Computed values

| Compound | System | Method | Remark | Result |
|---|---|---|---|---|
| methylated amorphous SiO2 (a model of SiOCH), with 2.8 Si-CH3 and 1.4 OH per nm², carrying the product of O-H* + Mo(cht)(CO)3 → O-Mo(CO)3(cht·H)* | H2 adsorbed, 1.45 nm² cell | transition-state theory on rev-vdW-DF2//r2SCAN+rVV10 | not checked against measurements; one patch of a glass that a learned potential made; the precursor's own reaction is doubtful; the slab may have a lower form | log10 of the rate constant of molecular desorption in s⁻¹ (250 °C) 13.0; log10 of the rate constant of molecular desorption in s⁻¹ (350 °C) 13.0; log10 of the rate constant of molecular desorption in s⁻¹ (450 °C) 12.9 |
| bare Cu(111) | (benzene)(1,3-cyclohexadiene)ruthenium adsorbed on a full inhibitor layer of aniline (bound by aniline → C6H6N* + ½ H2; 5.4 per nm²), 1.48 nm² cell | transition-state theory on optB88-vdW//r2SCAN+rVV10 | not checked against measurements; with estimated vibrations | log10 of the rate constant of molecular desorption in s⁻¹ (150 °C) 11.9 |
| amorphous HfO2 film surface with an areal OH density of 6.7/nm² | HfCl4 adsorbed on a full inhibitor layer of benzoic acid (bound by PhCOOH + OH* → C7H5O2* + H2O; 5.0 per nm²), 1.19 nm² cell | transition-state theory on ωB97M-V//r2SCAN+rVV10 | not checked against measurements; one patch of a glass that a learned potential made; with estimated vibrations | log10 of the rate constant of molecular desorption in s⁻¹ (150 °C) 11.9; log10 of the rate constant of molecular desorption in s⁻¹ (250 °C) 12.8 |
| bare cobalt(0001) | tetrakis(dimethylamido)hafnium adsorbed on a full inhibitor layer of butanal (bound by butanal → C4H7O* + ½ H2; 6.1 per nm²), less one molecule per cell,, 1.47 nm² cell | transition-state theory on optB88-vdW//r2SCAN+rVV10 | not checked against measurements; the reference layer relaxed to a lower form; with estimated vibrations | log10 of the rate constant of molecular desorption in s⁻¹ (150 °C) 10.3; log10 of the rate constant of molecular desorption in s⁻¹ (250 °C) 12.0; log10 of the rate constant of molecular desorption in s⁻¹ (350 °C) 13.1 |
| bare Ru(0001) | bis(cyclopentadienyl)cobalt adsorbed on a full inhibitor layer of acetic acid (bound by AcOH → C2H3O2* + ½ H2; 7.6 per nm²), 1.57 nm² cell | transition-state theory on optB88-vdW//r2SCAN+rVV10 | not checked against measurements; with estimated vibrations | log10 of the rate constant of molecular desorption in s⁻¹ (150 °C) 12.4 |
| Si(110) covered by a monolayer of hydrogen (one atom bound to each uppermost Si) | methoxo(methyl)bis(methylcyclopentadienyl)hafnium adsorbed, 1.25 nm² cell | transition-state theory on rev-vdW-DF2//r2SCAN+rVV10 | not checked against measurements | log10 of the rate constant of molecular desorption in s⁻¹ (150 °C) 12.5 |
| bare molybdenum(110) | Si(NCO)4 adsorbed on a full inhibitor layer of butanethiol (bound by BuSH → C4H9S* + ½ H2; 5.9 per nm²), 1.54 nm² cell | transition-state theory on optB88-vdW//r2SCAN+rVV10 | not checked against measurements; its electronic state is in doubt; with estimated vibrations | log10 of the rate constant of molecular desorption in s⁻¹ (150 °C) 11.8; log10 of the rate constant of molecular desorption in s⁻¹ (250 °C) 13.0 |
| bare W(110) | HfCl4 adsorbed on a full inhibitor layer of pinacolborane (bound by HBpin → BC6H12O2* + ½ H2; 2.7 per nm²), 1.48 nm² cell | transition-state theory on r2SCAN+rVV10 | not checked against measurements; it binds more strongly between the inhibitors; rates may be too high at low temperature; with estimated vibrations | log10 of the rate constant of molecular desorption in s⁻¹ (150 °C) 12.6 |